First-principles data

monoclinic ZrO2 (P2_1/c, #14), N-N pair (N_O–N_O), charge -1, spin 1/2, on the O site with 4 Zr at a mean 2.21 Å and the O site with 4 Zr at a mean 2.21 Å, about Ci symmetry, nucleus: Zr with 6 O at 2.05 to 2.30 Å and 1 N at 2.18 Å, 2.18 Å from the atom with the most spin, mean of 2 alike by DD-PBE0 on HSE06 geometries (remark: this charge is never the stable one) -> quadrupole coupling eQVzz/h of ⁹¹Zr -22.2 MHz, net spin on the atom (in its Voronoi cell) 0.009 electrons